An O atom (neighbours In at 2.00 Å (which has 5 O), In at 2.02 Å (5 O), In at 2.07 Å (6 O)) in amorphous oxide with a metal composition of In:Ga:Zn = 3:1:1 (non-defective cell, melt-quench realization 7, spectrum broadened by 1 eV, photon energies calibrated using the experimental ZnO peak) was studied in r2SCAN with half a core hole (remark: such values missed their lab check; a learned potential made the glass), where its O K-edge onset energy (σ = 0.25 Mb) equals 531.16 eV, its centroid energy of the O K-edge absorption spectrum between 528 and 548 eV equals 538.91 eV, its E_peak (O K-edge XAS, peak 1 of 2) equals 533.3 eV and its photon energy of O K-edge absorption peak 2 of 2 equals 539.6 eV.

Within LAK with a full core hole on r2SCAN geometries, an O atom (neighbours In at 2.18 Å (which has 6 O), In at 2.23 Å (5 O), In at 2.28 Å (6 O), In at 2.29 Å (6 O)) in amorphous indium zinc oxide with an atomic In:Zn ratio of 5:1 (non-defective cell, melt-quench realization 5, spectrum broadened by 1 eV, photon energies calibrated using the experimental ZnO peak) (remark: such values missed their lab check; a learned potential made the glass) is found to have an O K-edge onset energy (σ = 0.25 Mb) of 531.36 eV, a centroid energy of the O K-edge absorption spectrum between 528 and 548 eV of 537.97 eV, an E_peak (O K-edge XAS, peak 1 of 3) of 533.8 eV, a photon energy of O K-edge absorption peak 2 of 3 of 537.3 eV and an O K-edge photoabsorption peak location (no. 3 of 3) of 544.7 eV.

Within r2SCAN with a full core hole, an O atom (neighbours Ga at 1.86 Å (which has 4 O), Ga at 1.90 Å (5 O), Ga at 2.13 Å (5 O), Zn at 2.15 Å (3 O); 3.45 Å from the defect) at an O vacancy (charge 0; the missing O was bonded to 2 Ga and 1 Zn; nearest metals Zn at 1.6 Å, Ga at 1.7 Å, Ga at 1.7 Å, Ga at 3.2 Å and Ga at 3.7 Å) in amorphous gallium zinc oxide with an atomic Ga:Zn ratio of 5:1 (convolved with a 1 eV broadening function, energies calibrated on the observed peak of ZnO) (remark: such values missed their lab check; a learned potential made the glass) is found to have an O K-edge onset energy (σ = 0.25 Mb) of 532.38 eV, a centroid energy of the O K-edge absorption spectrum between 528 and 548 eV of 539.18 eV, an E_peak (O K-edge XAS, peak 1 of 2) of 535.0 eV and a photon energy of O K-edge absorption peak 2 of 2 of 541.3 eV.

Within LAK with a full core hole on r2SCAN geometries, an O atom (neighbours Zn at 1.92 Å (which has 4 O), Zn at 1.96 Å (4 O), Zn at 2.01 Å (4 O), Ga at 2.08 Å (5 O)) in low-density amorphous InGaZnO₄ (5.53 g/cm³) (non-defective cell, melt-quench realization 6, spectrum broadened by 1 eV, photon energies calibrated using the experimental ZnO peak) (remark: such values missed their lab check; a learned potential made the glass) is found to have an O K-edge onset energy (σ = 0.25 Mb) of 531.96 eV, a centroid energy of the O K-edge absorption spectrum between 528 and 548 eV of 538.76 eV, an E_peak (O K-edge XAS, peak 1 of 4) of 534.1 eV, a photon energy of O K-edge absorption peak 2 of 4 of 537.6 eV, an O K-edge photoabsorption peak location (no. 3 of 4) of 539.1 eV and a location of the 4th of 4 maxima in the O K-edge absorption cross-section of 543.1 eV.

Within r2SCAN with a full core hole, an O atom (neighbours Ga at 1.91 Å (which has 5 O), Ga at 2.02 Å (4 O), In at 2.32 Å (6 O), In at 2.35 Å (6 O); 1.75 Å from the defect) at an O vacancy (charge +2; the missing O was bonded to 3 Ga; nearest metals Ga at 1.6 Å, Ga at 2.3 Å, Ga at 3.0 Å, Ga at 3.2 Å and Ga at 3.3 Å) in amorphous In-Ga-Zn oxide (In:Ga:Zn = 1:4:1) (1 eV broadening, energy scale calibrated to ZnO's measured peak) (remark: such values missed their lab check; a learned potential made the glass; includes a lasting rearrangement of the glass) is found to have an O K-edge onset energy (σ = 0.25 Mb) of 531.81 eV, a centroid energy of the O K-edge absorption spectrum between 528 and 548 eV of 538.57 eV, an E_peak (O K-edge XAS, peak 1 of 5) of 533.1 eV, a photon energy of O K-edge absorption peak 2 of 5 of 534.9 eV, an O K-edge photoabsorption peak location (no. 3 of 5) of 537.0 eV and a location of the 4th of 5 maxima in the O K-edge absorption cross-section of 540.0 eV.

An O atom (neighbours Ga at 1.83 Å (which has 5 O), Ga at 1.90 Å (5 O), In at 2.23 Å (6 O)) in amorphous indium gallium oxide with an atomic In:Ga ratio of 1:2 (non-defective cell, melt-quench realization 8, spectrum broadened by 1 eV, photon energies calibrated using the experimental ZnO peak) was studied in r2SCAN with half a core hole (remark: such values missed their lab check; a learned potential made the glass), where its O K-edge onset energy (σ = 0.25 Mb) equals 532.65 eV, its centroid energy of the O K-edge absorption spectrum between 528 and 548 eV equals 539.17 eV, its E_peak (O K-edge XAS, peak 1 of 3) equals 534.5 eV, its photon energy of O K-edge absorption peak 2 of 3 equals 537.0 eV and its O K-edge photoabsorption peak location (no. 3 of 3) equals 539.8 eV.

An O atom (neighbours Ga at 1.93 Å (which has 4 O), Zn at 1.97 Å (4 O), Ga at 2.00 Å (4 O), In at 2.21 Å (5 O); 2.47 Å from the defect) at an O vacancy (charge +2; the missing O was bonded to 2 In, 1 Ga and 1 Zn; nearest metals Ga at 2.0 Å, In at 2.1 Å, Zn at 2.2 Å, In at 2.2 Å and In at 3.4 Å) in amorphous oxide with a metal composition of In:Ga:Zn = 3:2:1 (convolved with a 1 eV broadening function, energies calibrated on the observed peak of ZnO) was studied in r2SCAN with a full core hole (remark: such values missed their lab check; a learned potential made the glass), where its O K-edge onset energy (σ = 0.25 Mb) equals 532.98 eV, its centroid energy of the O K-edge absorption spectrum between 528 and 548 eV equals 538.42 eV and its position of the only O K-edge absorption peak equals 535.7 eV.

An O atom (neighbours Ga at 1.89 Å (which has 4 O), Zn at 1.92 Å (3 O), Zn at 2.15 Å (4 O), Zn at 2.25 Å (5 O)) in amorphous gallium zinc oxide with an atomic Ga:Zn ratio of 1:5 (non-defective cell, melt-quench realization 3, spectrum broadened by 1 eV, photon energies calibrated using the experimental ZnO peak) was studied in LAK with a full core hole on r2SCAN geometries (remark: such values missed their lab check; a learned potential made the glass), where its O K-edge onset energy (σ = 0.25 Mb) equals 532.09 eV, its centroid energy of the O K-edge absorption spectrum between 528 and 548 eV equals 538.16 eV and its position of the only O K-edge absorption peak equals 533.9 eV.

Within r2SCAN with a full core hole, an O atom (neighbours Ga at 1.86 Å (which has 4 O), Zn at 2.15 Å (5 O), In at 2.19 Å (5 O), In at 2.23 Å (6 O); 3.33 Å from the defect) at an O vacancy (charge 0; the missing O was bonded to 2 In and 2 Ga; nearest metals Ga at 1.7 Å, In at 1.9 Å, Ga at 2.6 Å, In at 2.7 Å and Ga at 3.6 Å) in amorphous oxide with a metal composition of In:Ga:Zn = 2:3:1 (convolved with a 1 eV broadening function, energies calibrated on the observed peak of ZnO) (remark: such values missed their lab check; a learned potential made the glass) is found to have an O K-edge onset energy (σ = 0.25 Mb) of 531.83 eV, a centroid energy of the O K-edge absorption spectrum between 528 and 548 eV of 538.55 eV, an E_peak (O K-edge XAS, peak 1 of 4) of 533.5 eV, a photon energy of O K-edge absorption peak 2 of 4 of 535.3 eV, an O K-edge photoabsorption peak location (no. 3 of 4) of 539.1 eV and a location of the 4th of 4 maxima in the O K-edge absorption cross-section of 546.3 eV.

Within r2SCAN with half a core hole, an O atom (neighbours Zn at 1.89 Å (which has 4 O), Zn at 1.96 Å (4 O), Zn at 2.00 Å (5 O), Zn at 2.18 Å (5 O)) in amorphous indium zinc oxide with an atomic In:Zn ratio of 1:5 (non-defective cell, melt-quench realization 4, spectrum broadened by 1 eV, photon energies calibrated using the experimental ZnO peak) (remark: such values missed their lab check; a learned potential made the glass) is found to have an O K-edge onset energy (σ = 0.25 Mb) of 531.82 eV, a centroid energy of the O K-edge absorption spectrum between 528 and 548 eV of 538.83 eV, an E_peak (O K-edge XAS, peak 1 of 3) of 535.4 eV, a photon energy of O K-edge absorption peak 2 of 3 of 538.4 eV and an O K-edge photoabsorption peak location (no. 3 of 3) of 543.7 eV.

Within LAK with a full core hole on r2SCAN geometries, an O atom (neighbours In at 2.09 Å (which has 4 O), In at 2.12 Å (5 O), Zn at 2.17 Å (4 O), In at 2.18 Å (5 O); 2.32 Å from the defect) at an O vacancy (charge +2; the missing O was bonded to 2 In, 1 Ga and 1 Zn; nearest metals Ga at 2.1 Å, Zn at 2.4 Å, In at 2.4 Å, In at 2.7 Å and Ga at 3.0 Å) in amorphous oxide with a metal composition of In:Ga:Zn = 2:1:2 (convolved with a 1 eV broadening function, energies calibrated on the observed peak of ZnO) (remark: such values missed their lab check; a learned potential made the glass; includes a lasting rearrangement of the glass) is found to have an O K-edge onset energy (σ = 0.25 Mb) of 531.66 eV, a centroid energy of the O K-edge absorption spectrum between 528 and 548 eV of 538.29 eV, an E_peak (O K-edge XAS, peak 1 of 3) of 532.8 eV, a photon energy of O K-edge absorption peak 2 of 3 of 537.4 eV and an O K-edge photoabsorption peak location (no. 3 of 3) of 542.6 eV.